TlAg7Zn16B8O32 (I-42m) by r2SCANh => volume 10.4 Å³/atom
Sc3InS (Pnma) by r²SCAN (remark: the magnetic order is undecided) => net moment 0.00 μB/atom
AgMg2GaTe4 (I-42m), neutral vacant Mg site by r2SCAN+rVV10 => change of the net moment by a vacancy 0.00 μB
antiperovskite Sc3InN (Pm-3m) by PBEsol => mean surface energy of the equilibrium shape 1.70 J/m², share of the equilibrium shape on its main form of face 58 %, flatness of the equilibrium shape 1, elongation of the equilibrium shape 1, sphericity of the equilibrium shape 0.93, formation energy of a 5 nm particle -0.999 eV per atom
TiGeTe4(010) surface (Cmc21) by r2SCAN+D4 => surface energy 0.15 J/m2
HfNiBi(001) surface (Pmma) by the study of adsorption in HSE06 (starting from r2SCAN's structures) => adsorption energy of H by HSE06 0.501 eV, adsorption energy of CO by HSE06 -0.01 eV, adsorption energy of H less that of CO by HSE06 0.51 eV
A15 Mo3Ge(100) surface by r²SCAN => surface energy 2.48 J/m2
4H-SnS2 (P63mc), Fe on Sn's site by the study of a defect (r2SCAN+rVV10, along one configuration coordinate) => width of the defect's emission band at half its height, at 300 K 0.28 eV, defect's Huang-Rhys factor 7.4
Hf35Cu (P-6m2), without spin polarization by r²SCAN => density 13.20 g/cm³, cohesive energy 6.27 eV/atom, states at Fermi level 0.666 per eV per atom
TaNb2O6 (P42/mnm) by PBEsol => shear modulus 101 GPa, Young's modulus 267 GPa
CeCu2Si (Cmcm) by r²SCAN => largest atomic moment 0.85 μB, magnetisation 0.00 T, size of the spin polarisation at Fermi level 0.00 %, lead of parallel spins over the best other order -6 meV per magnetic atom
δ-rubidium lead iodide by an optimally tuned hybrid with spin-orbit coupling => calculated band gap 3.31 eV
Ti2MnOs(110) surface (Fm-3m) by r²SCAN => work function 4.52 eV
PbSnTe2 (P4/mmm) by HSE06 => calculated least direct gap 0.36 eV, calculated band gap with spin-orbit coupling 0.00 eV
cerium niobate (I41/a) by r²SCAN (remark: the magnetic order is undecided) => net moment 0.17 μB/atom
Cd4GeSe6 (Cc) by HSE06 => calculated least direct gap 1.65 eV, calculated band gap with spin-orbit coupling 1.57 eV; vs expt.: band gap 1.77 eV (single crystal, direct, photocurrent quantum yield spectra)
AgP15 (P-1), scheme: MBD-FI, parts: layers by HSE06+TS (on r2SCAN+rVV10's structures) => exfoliation energy in HSE06+TS 25.7 meV/Å²
V12MnGe3 (Pmmm) by r²SCAN => shear modulus 93 GPa, Young's modulus 237 GPa
Ba15CdTi24O64 (Cm) by r²SCAN => energy of formation -3.29 eV/atom
Ca2VO3 (C2/m) by r2SCAN+U => shear modulus 91 GPa, Young's modulus 222 GPa
NiFe8Ga7Te8O48 (C2), (021) surface by r²SCAN => surface energy 1.03 J/m2
CdZn4Te4S (Imm2) by r2SCAN+rVV10 => shear modulus 24 GPa, Young's modulus 62 GPa
Zr2Fe3Ge (P63/mmc) by r²SCAN => volume 15.1 Å³/atom
CaSc2S4 (Pnma) by r²SCAN => bulk modulus 77 GPa
V4Al5 (C2/m) by r²SCAN => volume 14.8 Å³/atom
Ba3MgSi2O8(0001) surface (P-3) by r²SCAN (remark: may be polar) => surface energy 1.04 J/m2
InOsO4(10-1) surface (P21/c) by r²SCAN => surface energy 1.38 J/m2
ordered Ga0.5Al1.5O3 (R-3), Na interstitial by r2SCAN, against HSE06's band edges => defect's donor level, below the conduction-band bottom 0.85 eV, defect's deepest level, from the nearer band edge 0.85 eV
Ca2GdO3(013) surface (Immm) by r2SCAN+rVV10 => surface energy 1.13 J/m2
Ba2Sc2O5 (Pbam), (010) surface by r²SCAN (remark: with the H2O split) => adsorption energy of H2O on a metal or metalloid ion -1.71 eV
Ga2TeS2 (Cc) by HSE06 => net moment 0.00 μB/atom
CaCoOS (P63mc) by r2SCAN+rVV10 => energy of formation -1.89 eV/atom